Simulation summary

| Crystal | Symmetry | System | Functional | Result |
|---|---|---|---|---|
| rhombohedral ClOSc | R-3m | temperature: 600, doping: 21 | a constant relaxation time in r2SCAN with spin-orbit coupling | Seebeck coefficient at 600 K and an electron concentration of 10²¹ cm⁻³ in the constant relaxation time approximation -117 μV K⁻¹; thermopower at 600 K for hole doping of 10²¹ cm⁻³ within the constant scattering time approximation 147 μV K⁻¹ |
| PbPtF6 | R-3m | temperature: 600, doping: 21 | a constant relaxation time in r2SCAN with spin-orbit coupling | Seebeck coefficient at 600 K and an electron concentration of 10²¹ cm⁻³ in the constant relaxation time approximation -90 μV K⁻¹; thermopower at 600 K for hole doping of 10²¹ cm⁻³ within the constant scattering time approximation 195 μV K⁻¹ |
| orthorhombic ordered ScSBr0.5Cl0.5 | Pmm2 | - | a constant relaxation time in r2SCAN with spin-orbit coupling | Seebeck coefficient at 600 K and an electron concentration of 10²¹ cm⁻³ in the constant relaxation time approximation -189 μV K⁻¹; thermopower at 600 K for hole doping of 10²¹ cm⁻³ within the constant scattering time approximation 76 μV K⁻¹ |
| orthorhombic Se3Ti | Cmcm | temperature: 600, doping: 21 | a constant relaxation time in r2SCAN with spin-orbit coupling | Seebeck coefficient at 600 K and an electron concentration of 10²¹ cm⁻³ in the constant relaxation time approximation -132 μV K⁻¹; thermopower at 600 K for hole doping of 10²¹ cm⁻³ within the constant scattering time approximation 81 μV K⁻¹ |
| orthorhombic Pd3Rb2S4 | Fmmm | temperature: 600, bands: hse06, doping: 21 | Boltzmann transport at a constant relaxation time (r2SCAN's bands fitted to HSE06's, with spin-orbit coupling) | Seebeck coefficient at 600 K and an electron concentration of 10²¹ cm⁻³ in the constant relaxation time approximation -124 μV K⁻¹; electron conductivity effective mass at n = 10²¹ cm⁻³ and 600 K 1.24 m_e; Fermi surface complexity factor at an electron concentration of 10²¹ cm⁻³ and 600 K 2.6; (S²σ)_max for electron doping (CRTA, τ = 10 fs, T = 600 K) 38.8 μW/(cm K²); peak thermoelectric power factor (PF) for electrons along the most favorable axis at 600 K with a constant relaxation time of 10 fs 42.6 μW/(cm K²); ratio of the maximum n-type power factor along the best axis to the worst-axis power factor at the same carrier concentration and 600 K 1.2 |